DFT results

We ran DFT (PBEsol) on stannite Cu2ZnSiTe4 (space group I-42m) and found that its ΔEf is -0.14 eV per atom.
We ran r2SCAN meta-GGA on hexagonal Hf2Ta2B2C3 (space group P-6m2, no. 187) and found that its ΔEf is -0.92 eV per atom.
When monoclinic Cu2SiSeS2 (space group Cc, no. 9) is calculated with HSE06 hybrid DFT, the ΔEf is -0.54 eV per atom.
We ran r2SCAN+U+rVV10 on rhombohedral TiV(PO4)3 (space group R-3, no. 148) and found that its ΔEf is -2.56 eV per atom.
When triclinic ordered Tl4Al2SiTe1.5Se5.5 (space group P1, no. 1) is calculated with r2SCAN meta-GGA, the ΔEf is -0.68 eV per atom.
When YGaSe2 (space group R-3m) is calculated with r2SCAN+rVV10, the ΔEf is -1.41 eV per atom.
When ramsdellite MnO2 (space group Pnma) is calculated with r2SCAN+U, the ΔEf is -1.83 eV per atom. In experiments on it, the formation enthalpy is -520.1 kJ/mol, or -1.797 eV/atom (orthorhombic, 298 K).
When cubic TlBa2NbO6 (space group Fm-3m, no. 225) is calculated with r2SCAN meta-GGA, the ΔEf is -2.60 eV per atom.
When orthorhombic RaCu2Te2 (space group Pnma, no. 62) is calculated with r2SCAN+rVV10, the ΔEf is -0.81 eV per atom.
When monoclinic NbMo2O8F (space group P2_1/m, no. 11) is calculated with r2SCAN+rVV10, the ΔEf is -2.39 eV per atom.
When GaTiF7 (space group P3121) is calculated with r2SCAN meta-GGA, the ΔEf is -3.28 eV per atom.
When orthorhombic Ba2ZnS3 (space group Pnma, no. 62) is calculated with HSE06 hybrid DFT, the ΔEf is -1.87 eV per atom.
When tetragonal Sr8O7(O2) (space group P4/mmm, no. 123) is calculated with r2SCAN meta-GGA, the ΔEf is -2.80 eV per atom.
When orthorhombic Sc8Ru7Te2 (space group Pma2, no. 28) is calculated with r2SCAN meta-GGA, the ΔEf is -0.61 eV per atom.
We ran r2SCAN meta-GGA on monoclinic CsTi2W5Si14N28 (space group Pm, no. 6) and found that its ΔEf is -1.16 eV per atom.
We ran r2SCAN+rVV10 on tetragonal CuInGeSe4 (space group I-4, no. 82) and found that its ΔEf is -0.44 eV per atom.
We ran HSE06 hybrid DFT on monoclinic SnO2 (space group C2/m, no. 12) and found that its ΔEf is -1.62 eV per atom. In experiments on SnO2 (P42/mnm), the formation enthalpy is -138.1 kcal/mol, or -1.996 eV/atom (291 K).
When WRh (space group Pmma) is calculated with r2SCAN meta-GGA, the ΔEf is -0.14 eV per atom.
When hexagonal Sc4MgCl (space group P-6m2, no. 187) is calculated with r2SCAN+rVV10, the ΔEf is -0.49 eV per atom.
We ran r2SCAN meta-GGA on tetragonal Hf4Ta4Si9P3S4 (space group P4mm, no. 99) and found that its ΔEf is -0.91 eV per atom.
When Al2GeSe (space group I-42d) is calculated with HSE06+D3, the ΔEf is -0.37 eV per atom.
When tetragonal Nb7TcB8O32 (space group I-42m, no. 121) is calculated with r2SCANh, the ΔEf is -2.68 eV per atom.
We ran r2SCAN meta-GGA on trigonal CaY3Si8CN13 (space group P3, no. 143) and found that its ΔEf is -1.41 eV per atom.
We ran r2SCAN+rVV10 on Li2VF6 (space group R-3) and found that its ΔEf is -3.15 eV per atom.